We ran PBEsol on Fe₂NbSi [Fm-3m, No. 225] and found that its average volume per atom is 12.0 Å^3/atom.
When CaLaNi₂Pb₂ [P-3m1, No. 164] is calculated with r2SCAN, the average volume per atom is 23.1 Å^3/atom.